According to DFT (LDA), a 0°-aligned MoSe2 bilayer undergoing interlayer slip from AbA-BcB to AbA-CaC stacking (at 8 GPa vertical pressure, sites listed from the bottom up, capitals for anions) (remark: not checked against measurements) has a 2D elastic stiffness c11 (single layer) of 124.4 N/m and a 2D elastic stiffness c12 (single layer) of 26.0 N/m.
According to PBEsol + Boltzmann transport with a constant mean free path, NaTl (Cmcm) (r2SCAN structure, axes c < b < a) (remark: the same calculation in r2SCAN missed its lab check; so anisotropic that a polycrystal's value can lie far from the mean) has an apparent carrier concentration from the magnitude of the mean Hall coefficient at 295 K of 5.20 ×10²² cm⁻³ and a μH/λ at 295 K (mean free path λ in nm) of 0.733 cm² V⁻¹ s⁻¹.